DFT results

H2 adsorbed on Ir(111) already carrying 7.8 Cl adatoms per square nanometre (simulation cell of 1.03 nm² in the surface plane) was studied in rev-vdW-DF2 (remark: the search may have missed a lower arrangement of the layer), where its minimum adsorbate–surface H–Ir distance equals 1.72 Å and its internal H-H bond length of the adsorbate equals 0.93 Å. Within r2SCAN meta-GGA, amorphous BN (sp²-bonded) containing one interstitial Sb atom (q = 0, average of the lowest-energy sites of the cells) (remark: this method missed its lab check; the glass is a bond-switching model; the guest binds to a flaw of the glass in some cells) is found to have a distance from Sb to its nearest neighbor of 2.16 Å.